DFT results

Calculations on trigonal (N₂O)(PF₅)₇ [P3m1, trigonal] with a learned potential, harmonic, on a structure that the potential relaxed and DFT didn't yield a MLIP-predicted lowest ω_opt(Γ) (< 0 if imaginary) of 25 cm^-1, an ω_max(Γ) (MLIP, no LO-TO splitting) of 2284 cm^-1, a lowest vibrational wavenumber among modes that double the unit cell (machine-learned force field, negative when imaginary) of 13 cm^-1, a frequency of the most unstable phonon mode with a machine-learned interatomic potential (negative, or 0 if all modes are stable) of 0 cm^-1, an upper limit of the phonon spectrum predicted by an ML potential of 2294 cm^-1 and a mean phonon frequency ⟨ω⟩ (MLIP) of 446 cm^-1. With a hydrogen-like model (on r2SCAN+rVV10's band mass), we obtain for the H interstitial in orthorhombic CdPdSn₂O₆ [Cmmm, orthorhombic] (remark: a hydrogen-like estimate) a HSE06 donor ionisation energy of interstitial hydrogen (level below EC) of 0.03 eV and a deepest defect level from the nearest band edge (HSE06) of 0.03 eV. With DFT-HSE06, we obtain for trigonal MgZrN₂ [P3m1, trigonal] a calculated smallest valence-to-conduction band separation at the same k-point of 4.15 eV and a calculated SOC-corrected band gap of 3.28 eV. With DFT-HSE06, we obtain for Cd2Zn4(NH2)3F9 [P21] a calculated smallest valence-to-conduction band separation at the same k-point of 4.61 eV, a calculated SOC-corrected band gap of 4.61 eV, a ρ_calc of 3.83 g/cm3 and an energy relative to the most stable decomposition products of 24 meV/atom. With DFT-HSE06, we obtain for rhombohedral Ba₃Si₂Te₆ [R3̄c, rhombohedral] an atomic volume of 39.4 Å³/atom. Calculations on cubic Ti₂Rh₆B [Fm3̄m, cubic] with DFT-r2SCAN yield a magnetic moment per atom of 0.00 μB per atom. With a learned potential, on a structure that the potential relaxed and DFT didn't, we obtain for orthorhombic RhPdAuIn₂ [Cmmm, orthorhombic] a volume after relaxation with a machine-learning interatomic potential instead of DFT of 16.65 Å³/atom, a formation energy from a machine-learning potential on its own relaxed structure without DFT relaxation of -0.425 eV/atom and an energy relative to competing phases from a machine-learning potential, on a geometry optimized with the potential but not with DFT of 55 meV/atom. Calculations on monoclinic GeSiO₄ [C2/c, monoclinic] with DFT-HSE06 yield a magnetic moment per atom of 0.00 μB per atom. Calculations on cubic K₇CuSi₈ [Pa3̄, cubic] with DFT-r2SCAN yield a calculated smallest valence-to-conduction band separation at the same k-point of 1.52 eV. Calculations on trigonal Hf₃HgB₅ [P3̄m1, trigonal] with DFT-r2SCAN yield a magnetic moment per atom of 0.00 μB per atom. Calculations on cubic Sr₃Nb₄O₁₂ [Im3̄, cubic] with DFT-r2SCAN yield a heat of formation of -3.12 eV/atom. Calculations on orthorhombic ZnInGa₂As₃Te [Pmn2₁, orthorhombic] with DFT-HSE06 yield a calculated bandgap energy of 1.05 eV. Calculations on W4ReB2P [I4/mcm] with DFT-r2SCAN yield a heat of formation of -0.19 eV/atom. With r2SCAN+U, we obtain for tetragonal BaCu₂O₄ [I4₁/a, tetragonal] an average surface energy of the equilibrium crystal shape of 0.88 J m-2, an area fraction of the dominant facet family in the Wulff shape of 38 %, a flatness of the equilibrium crystal shape of 1.49, an equilibrium crystal shape (ECS) elongation of 1, a Wulff shape sphericity Ψ of 0.91 and a formation energy of a 5 nm nanoparticle of -1.282 eV/atom. With r2SCAN+U, we obtain for triclinic Ba₄Mn₃Po(PO₄)₈ [P1̄, triclinic] (remark: the magnetic order is undecided) a site magnetic moment (max.) of 2.61 Bohr magnetons, a net magnetization of 0.05 T and a ferromagnetic stabilization energy relative to the lowest competing magnetic order of -3 meV per magnetic atom. Calculations on monoclinic Ir₂Sn₄GeSi [P2₁, monoclinic] with DFT (LDA) yield a bulk modulus of 98 GPa. Calculations on trigonal Sr₃CuP₂ [P3m1, trigonal] with r2SCAN+rVV10 yield a bulk modulus of 28 GPa. With r2SCANh, we obtain for triclinic Sr₂MnGe₃(PO₄)₆ [P1̄, triclinic] a calculated bandgap energy of 5.54 eV. Calculations on rhombohedral K₃Rh₉In₃Sn₈ [R3̄m, rhombohedral] with r2SCAN+rVV10 yield a ρ_calc of 7.24 g/cm3, an energy relative to the most stable decomposition products of 63 meV/atom, an E_coh of 4.36 eV/atom and a D(EF) of 0.70 per eV per atom. With r2SCAN+rVV10, we obtain for the (100) surface of monoclinic TaTe₂I₂ [C2/m, monoclinic] a surface energy of 0.19 J m-2. Calculations on orthorhombic CsNb₃O₈ [Pmmn, orthorhombic] with DFT-HSE06 yield a magnetic moment per atom of 0.00 μB per atom. With r2SCAN+rVV10, we obtain for orthorhombic Ba₂BiInSeS₄ [Cmc2₁, orthorhombic] a ρ_calc of 5.36 g/cm3 and an E_coh of 4.25 eV/atom. Calculations on Sc3RuBr4 [I41/a] with r2SCAN+rVV10 yield a heat of formation of -1.33 eV/atom. With DFT-r2SCAN, we obtain for a neutral missing Fe atom in trigonal Ti₃Fe₂Co₄GaGe₂ [P3m1, trigonal] (Fe-rich limit) a formation enthalpy of 0.03 eV. With DFT-r2SCAN, we obtain for monoclinic Li₂HgSiO₄ [Pc, monoclinic] an atomic volume of 11.4 Å³/atom. With HSEsol, we obtain for orthorhombic Li₃I₂Br [Cmc2₁, orthorhombic] an atomic volume of 29.1 Å³/atom. Calculations on hexagonal YI [P6̄m2, hexagonal] with DFT-r2SCAN yield a modulus of rigidity of 34 GPa and a Young's modulus of 83 GPa. Calculations on Sc4SeS5 [C2/m] with DFT-HSE06 yield a calculated bandgap energy of 0.99 eV. Calculations on tetragonal Cu₃Be₂Ga₃Te₈ [P4̄, tetragonal] with r2SCAN+rVV10 yield a magnetic moment per atom of 0.00 μB per atom. Calculations on cubic Fr₂O [Fm3̄m, cubic] with r2SCAN+rVV10 yield an atomic volume of 33.2 Å³/atom. Calculations on tetragonal BaRh₃IrAl₄ [P4/nmm, tetragonal] with r2SCAN+rVV10 yield a heat of formation of -0.95 eV/atom. Calculations on orthorhombic PdTa₁₂Mo₁₁O₄₈ [Fmmm, orthorhombic] with r2SCAN+U yield an atomic volume of 12.0 Å³/atom.